DFT results

Calculations on the neutral Zn vacancy (VZn) in Zn₅AgCo₂Mg₂ (No. 127) (2c site (0, 0.5, 0.5), under Zn-rich conditions) with r2SCAN (remark: ends as Co on Zn's site beside a vacancy of Co) yield a formation enthalpy of -0.1 eV.
With r2SCAN, we obtain for the neutral O vacancy (VO) in CuBa₂O₂Cl (No. 166) (O-rich limit) a formation enthalpy of 5.2 eV.
With r2SCAN, we obtain for the neutral Co vacancy (VCo) in Co₆MgP₄ (No. 187) (3j site at (0.54, 0.46, 0), Co-rich conditions) a formation enthalpy of 1.1 eV.
With r2SCAN, we obtain for a neutral Sb vacancy in RuSb (Pnma) (Sb-rich) (remark: ends as Ru on Sb's site beside a vacancy of Ru) a formation enthalpy of 2.4 eV.
With r2SCAN, we obtain for the neutral N vacancy (VN) in TaTi₇N₈ (No. 225) (lattice site 24e, (x, y, z) = (0.25, 0, 0), at the N-rich chemical potential) a formation enthalpy of 2.8 eV.
Calculations on the neutral Y vacancy (VY) in Ga₄Ti₂Y (No. 139) (Y-rich limit) with r2SCAN yield a formation enthalpy of 3.3 eV.
With r2SCAN, we obtain for a neutral O vacancy in Na2Th(PO4)2 (C2/c) (site 8f at 0.21 0.37 0.25, O-rich) a formation enthalpy of 4.7 eV.
With r2SCAN, we obtain for a neutral Al vacancy in Ca2Al2O5 (Ima2) (site 4b at 0.25 0.57 0.04, Al-rich) a formation enthalpy of 10.6 eV.
Calculations on the neutral Si vacancy (VSi) in ReHfSi (No. 189) (2d site at (1/3, 2/3, 0.5), Si-rich limit) with r2SCAN yield a formation enthalpy of 4.3 eV.
Calculations on the neutral Zn vacancy (VZn) in Zn₃PrP₃ (No. 194) (4f site at (1/3, 2/3, 0.63), Zn-rich limit) with r2SCAN yield a formation enthalpy of 1.4 eV.
With r2SCAN+rVV10, we obtain for the neutral Sb vacancy (VSb) in chalcopyrite-ordered Ga₂SbAs (Sb-rich limit) a formation enthalpy of 3.5 eV.
Calculations on a neutral Ni vacancy in ScNi2In (Fm-3m) (Ni-rich) with r2SCAN yield a formation enthalpy of 0.4 eV.